[HSE06-D3(BJ) on r2SCAN+rVV10 geometries] AbbA BccB → AbbA CaaC sliding transition in GaSe-type In2SeTe bilayers with Te faces at the interface (Se-In-In-Te below, Te-In-In-Se above), registry given bottom first, anions in caps (remark: not checked against measurements): change in the potential step ΔV = V(vacuum above) − V(vacuum below) = 56.5 mV, 2D switchable OOP polarization (half the absolute change in dipole moment per area) = 0.250 pC/m
[HSE06-D3(BJ) on r2SCAN+rVV10 geometries] bilayer of ZrSSe (Se-Zr-S from the bottom) on ZrSSe (S-Zr-Se from the bottom) sliding from AbC AcB to AbC BaC stacking, registry given bottom first, anions in caps (remark: not checked against measurements): change in the potential step ΔV = V(vacuum above) − V(vacuum below) = -124.8 mV, 2D switchable OOP polarization (half the absolute change in dipole moment per area) = 0.553 pC/m
[LDA] a parallel bilayer of H-WTe2 on HfS2 sliding from AbC AbA to AbC BcB stacking, sites lettered from the bottom, anions in capitals, strained to a common lattice (remark: not checked against measurements; rough, as the gap is nearly or fully closed): change in the potential step ΔV = V(vacuum above) − V(vacuum below) = -47.8 mV, 2D switchable OOP polarization (half the absolute change in dipole moment per area) = 0.212 pC/m, sliding barrier (out of AbC AbA stacking) = 27.54 meV per unit cell, sliding barrier per area (out of AbC AbA stacking) = 2.572 meV/Å², sliding barrier (out of AbC BcB stacking) = 10.57 meV per unit cell, peak interlayer shear stress (out of AbC AbA stacking) = 590 MPa
[LDA] ZrSSe (S-Zr-Se from the bottom) on HfSe2 bilayer as its top layer slides from the AbC AcB into the AbC BaC stacking, stacking written from the bottom layer up, anion sites capitalized, lattice mismatch fully accommodated by strain (remark: not checked against measurements; rough, as the gap is nearly or fully closed): change in the potential step ΔV = V(vacuum above) − V(vacuum below) = -139.8 mV, 2D switchable OOP polarization (half the absolute change in dipole moment per area) = 0.619 pC/m, sliding energy barrier from AbC BaC stacking = 13.64 meV per unit cell, sliding barrier normalized by interface area, out of AbC BaC stacking = 1.172 meV Å⁻², sliding energy barrier from AbC AcB stacking = 8.28 meV per unit cell, τ_max for interlayer sliding out of AbC BaC stacking = 253 MPa
[HSE06-D3(BJ) on r2SCAN+rVV10 geometries] PtSSe/HfS2 van der Waals bilayer sliding from AbC AbC to AbC BcA stacking, upper PtSSe layer with S facing HfS2, Se facing vacuum and Pt in between, stacking written from the bottom layer up, anion sites capitalized, lattice mismatch fully accommodated by strain (remark: not checked against measurements): change in the potential step ΔV = V(vacuum above) − V(vacuum below) = 91.7 mV, 2D switchable OOP polarization (half the absolute change in dipole moment per area) = 0.406 pC/m
[HSE06-D3(BJ) on r2SCAN+rVV10 geometries] bilayer of HfSSe (S-Hf-Se from the bottom) sliding from AbC AbC to AbC BcA stacking, registry given bottom first, anions in caps (remark: not checked against measurements): change in the potential step ΔV = V(vacuum above) − V(vacuum below) = -40.6 mV, 2D switchable OOP polarization (half the absolute change in dipole moment per area) = 0.180 pC/m
[HSE06-D3(BJ) on r2SCAN+rVV10 geometries] MoSSe bilayer on the AbA BcB-to-AbA CaC sliding path, upper layer S-Mo-Se and lower layer Se-Mo-S (bottom to top), out-of-plane pressure of 4 GPa, stacking labeled bottom to top, anions in uppercase (remark: not checked against measurements): change in the potential step ΔV = V(vacuum above) − V(vacuum below) = 227.9 mV, 2D switchable OOP polarization (half the absolute change in dipole moment per area) = 1.009 pC/m